* MgBe3Se4 [P-43m], temperature: 300: DFT (r2SCAN) lattice thermal conductivity in its best direction at 300 K by the Boltzmann equation in r2SCAN 28.86 W/(m K), mean lattice thermal conductivity with one isotope of each element at 300 K by the Boltzmann equation in r2SCAN 32.70 W/(m K), share of the heat-carrying phonons' scattering that is by four-phonon collisions at 300 K by the Boltzmann equation in r2SCAN 6.7 %, free path beyond which half of the heat is carried at 300 K by the Boltzmann equation in r2SCAN 167.2 nm, lattice thermal conductivity along a at 300 K by the Boltzmann equation in r2SCAN 28.86 W/(m K), lattice thermal conductivity along b at 300 K by the Boltzmann equation in r2SCAN 28.86 W/(m K)
* KTeO3 [Fm-3m], gap: G0W0: the Bethe-Salpeter equation (on r²SCAN's bands, from G0W0's gap) computed photon energy of the first bright exciton (counted from G0W0's gap) 2.10 eV